With MS2, we obtain for calcium hexaboride (CaB6) [Pm-3m, #221] a C33 of 465 GPa, a C44 of 43.0 GPa and a C66 of 43.0 GPa.